DFT results

ordered Ta0.5Nb0.5S2 in P-6m2, no. 187 by PBE+D3(BJ) → ΔEf -1.16 eV atom⁻¹
PbHgTe2 in P-4m2, no. 115 by r2SCAN (remark: doubtful: it includes the strain energy of another functional's geometry) → ΔEf -0.19 eV atom⁻¹
KMgSb in P6_3mc, no. 186 by WC (remark: doubtful: it includes the strain energy of another functional's geometry) → ΔEf -0.40 eV atom⁻¹
CsRbSnBrI5 in Imm2, no. 44 by PBEsol → ΔEf -1.15 eV atom⁻¹